First-principles data

* TiSnPt2Se8 in Cm, sheet, 3 layers: HSE06+D3 theoretical min. direct gap 1.314 eV
* NaLa2FeO6 in R-3, neutral Fe antisite on the La site, 30-atom supercell, referenced to the pure elements: GGA-PBEsol E_form 7.1 eV
* Mg3Rh2Zn4 in C2/m, (100) face, d_slab = 8.3 Å: HSE06 hybrid DFT theoretical electronic band gap 0.0 eV
* BaSr2Au6, (10-10) thin film, t_film ≈ 7 Å, surface ∥ parent {11-20}_hex: DFT-LDA theoretical electronic band gap 0.0 eV
* Ca2AuGa in P4/mmm, (110) face, d_slab = 10.1 Å: GGA-PBEsol DOS within ~0.2 eV of EF 0.610 states/eV per atom
* GaAl3P2As2 in P-4m2, In substituting for Al (next to 4 As), 1 in 12: HSE06 hybrid DFT theoretical widest band gap in the vicinity of the Fermi level 2.166 eV, theoretical E_LUMO − E_HOMO 2.166 eV
* YAgSn2Se4 in P2/m: r2SCAN+rVV10 theoretical widest band gap in the vicinity of the Fermi level 0.650 eV, theoretical E_LUMO − E_HOMO 0.650 eV
* Na2CdSnCl6 in R3, neutral Na monovacancy (site 2 of 2), 40-atom supercell, referenced to the pure elements: GGA-PBEsol E_form 3.6 eV
* SrSc2O4 in Cmcm, Bi dopant on a Sc site, sublattice concentration 1/12: AM05 (remark: doubtful: it includes the strain energy of another functional's geometry) substitution energy E_sub 6.4 eV
* HfNi4Ga3 in P4/mmm: r2SCAN meta-GGA V/N 13 Å^3/atom
* KBiTe2 in R-3m, (11-20) face, d_slab = 4.5 Å: HSE12 theoretical min. direct gap 2.631 eV
* Sc2Al3Ge2 in C2/m: MACE-MPA-0 (machine-learned potential) V/N 18 Å^3/atom